Computed values

compound, symmetry, system, theory, remark, result
ZrTi3Au4, P4mm, -, DFT-HSE06, -, average DOS within approximately ±0.2 eV of the Fermi level 0.429 states/eV per atom
ZnBiTe, Pmn2_1, -, DFT-PBEsol, doubtful, average DOS within approximately ±0.2 eV of the Fermi level 0.355 states/eV per atom
Ta2CrMn2Fe, C2/m, -, vdW-DF-cx, -, average DOS within approximately ±0.2 eV of the Fermi level 1.264 states/eV per atom; electron spin polarization in an energy window around E_F -11.19 %; largest on-site spin moment 1.361 Bohr magnetons
ZrTiPbN2, Cmcm, on the lattice of ZrTiPbO2, DFT-r2SCAN, -, average DOS within approximately ±0.2 eV of the Fermi level 0.347 states/eV per atom
PdSi2, I4/mcm, constrained to the CoSi2 lattice, WC, -, average DOS within approximately ±0.2 eV of the Fermi level 0.232 states/eV per atom
ScZrRu2, Fm-3m, -, DFT-r2SCAN, -, average DOS within approximately ±0.2 eV of the Fermi level 0.403 states/eV per atom; average Fermi velocity 7.125 10⁵ m/s; G_H 82.54 GPa; VRH Young's modulus 214.4 GPa; elastic stiffness coefficient c11 333.0 GPa; elastic stiffness coefficient c12 99.54 GPa
MnSeF, P3m1, +2.25% shear strain between [11-20] and [1-100], r²SCAN+rVV10, -, average DOS within approximately ±0.2 eV of the Fermi level 0.326 states/eV per atom; average Fermi velocity 3.205 10⁵ m/s; electron spin polarization in an energy window around E_F 99.98 %; largest on-site spin moment 3.971 Bohr magnetons; strain energy per atom 0.563 meV atom⁻¹; shearing stress (τ) 0.494 GPa
Cu3AsTe2Se2, C2, +2% uniaxial strain along [001], HSEsol+SOC, -, average DOS within approximately ±0.2 eV of the Fermi level 0.029 states/eV per atom; strain energy per atom 1.376 meV atom⁻¹; uniaxial stress (tension positive) 0.954 GPa
NbWAu8, Cmmm, -, r²SCAN+rVV10, -, average DOS within approximately ±0.2 eV of the Fermi level 0.423 states/eV per atom
BaRh3Ga2, P6/mmm, -, HISS, "doubtful: differences from other cells or methods may come from unequal k-meshes, smearings or other settings", average DOS within approximately ±0.2 eV of the Fermi level 0.282 states/eV per atom
Ir3Ru, Pm-3m, -, DFT (LDA), -, average DOS within approximately ±0.2 eV of the Fermi level 0.896 states/eV per atom
TiTa3Si2, Fmm2, +1.5% equibiaxial strain in (001), MS-PBEl, -, average DOS within approximately ±0.2 eV of the Fermi level 0.603 states/eV per atom
ScCu2, P6/mmm, -, OFR2, -, average DOS within approximately ±0.2 eV of the Fermi level 0.671 states/eV per atom; average Fermi velocity 4.516 10⁵ m/s
Ti5Ag, Cmmm, -, DFT-PBEsol, -, average DOS within approximately ±0.2 eV of the Fermi level 1.539 states/eV per atom; G_H 33.41 GPa; VRH Young's modulus 91.84 GPa; direction-averaged Drude plasma frequency 3.579 eV; ρ_0λ averaged over transport directions 9.350 10⁻¹⁶ Ω m²; Hill-averaged Poisson ratio 0.374
ScIrAg6, Fm-3m, -, DFT-r2SCAN, doubtful, average DOS within approximately ±0.2 eV of the Fermi level 0.480 states/eV per atom
RhNi2Mg3, P4/mmm, -, MS-B86bl, -, average DOS within approximately ±0.2 eV of the Fermi level 0.405 states/eV per atom
CaCuP, P6_3/mmc, -, AM05, -, average DOS within approximately ±0.2 eV of the Fermi level 0.139 states/eV per atom
NiCu3, Pm-3m, constrained to the PtCu3 lattice, DFT-HSE06, -, average DOS within approximately ±0.2 eV of the Fermi level 0.350 states/eV per atom; largest on-site spin moment 0.094 Bohr magnetons
LaCu2HgSi, I4mm, -, optB86b-vdW, -, average DOS within approximately ±0.2 eV of the Fermi level 0.493 states/eV per atom
PbSi3Ge4, P3m1, -, DFT-r2SCAN, -, average DOS within approximately ±0.2 eV of the Fermi level 0.128 states/eV per atom
V2Ir3, Immm, at p = 12 GPa, r²SCAN-L, -, average DOS within approximately ±0.2 eV of the Fermi level 0.968 states/eV per atom
Ta5Rh, P4/mmm, "+2% biaxial strain in the (001) plane, other dimensions held", DFT-HSE06, -, average DOS within approximately ±0.2 eV of the Fermi level 0.675 states/eV per atom; strain energy per atom 21.49 meV atom⁻¹; direction-averaged in-plane stress σ_ip (positive for tension) 9.467 GPa
Os3As2, P-3m1, -, DFT-r2SCAN, -, average DOS within approximately ±0.2 eV of the Fermi level 0.666 states/eV per atom
Al2B, R-3m, -, DFT-HSE06, -, average DOS within approximately ±0.2 eV of the Fermi level 0.239 states/eV per atom
AuGeTe4, C2/m, +1.2% biaxial strain in the (010) plane, DFT-HSE06, -, average DOS within approximately ±0.2 eV of the Fermi level 0.359 states/eV per atom; strain energy per atom 1.316 meV atom⁻¹; direction-averaged in-plane stress σ_ip (positive for tension) 0.607 GPa
Sn2TaSe4Te2, C2/m, +1% equibiaxial strain in (001), HSE06+D3(BJ), -, average DOS within approximately ±0.2 eV of the Fermi level 0.205 states/eV per atom; strain energy per atom 1.121 meV atom⁻¹; direction-averaged in-plane stress σ_ip (positive for tension) 0.675 GPa
NiAl2, Fm-3m, -, LAK, -, average DOS within approximately ±0.2 eV of the Fermi level 0.420 states/eV per atom; average Fermi velocity 9.176 10⁵ m/s
CdSn2As2, R-3m, +1.5% [11-20]/[1-100] shear strain, DFT-HSE06, -, average DOS within approximately ±0.2 eV of the Fermi level 0.259 states/eV per atom; strain energy per atom 0.495 meV atom⁻¹; shearing stress (τ) 0.420 GPa
CaZn3In, I4mm, on the lattice of BaZn3In, PBEsol+SOC, -, average DOS within approximately ±0.2 eV of the Fermi level 0.462 states/eV per atom
VIrCo, P6_3/mmc, -0.75% equibiaxial strain in (0001), DFT-PBEsol, -, average DOS within approximately ±0.2 eV of the Fermi level 0.718 states/eV per atom; strain energy per atom 2.956 meV atom⁻¹; direction-averaged in-plane stress σ_ip (positive for tension) -5.208 GPa
ScTiPt2, P4/mmm, -, r²SCAN+rVV10, -, average DOS within approximately ±0.2 eV of the Fermi level 0.838 states/eV per atom; average Fermi velocity 4.036 10⁵ m/s
BiCuO4, Cmmm, -, WC, -, average DOS within approximately ±0.2 eV of the Fermi level 0.399 states/eV per atom